Calculated properties

calcium hafnium nitride CaHfN2 in P63/mmc by DD-r2SCANH with spin-orbit coupling -> energy by which the lowest direct gap exceeds the band gap with the DD-r2SCANH functional 0.53 eV
intermetallic Sc2FeIr3 in P63/mmc by r2SCAN -> volume 16.1 Å^3/atom
cesium cobalt palladium fluoride Cs2CoPdF6 in P4/mmm by r2SCAN+U -> volume 15.9 Å^3/atom
intermetallic HfPd in P4/mmm by r2SCAN -> volume 18.2 Å^3/atom
iron vanadium oxide FeV2O6 in C2/c by r2SCAN+U -> magnetic moment 0.00 μ_B/atom
Li2MgGeO4 (lithium magnesium germanate) in I-4m2 by r2SCAN -> shear modulus G 103 GPa, E-modulus 246 GPa
BiHg3Se4Br in P63mc by r2SCAN+D4 -> magnetic moment 0.00 μ_B/atom
C16Cl6PdRb4 in Cm by r2SCAN -> volume 19.3 Å^3/atom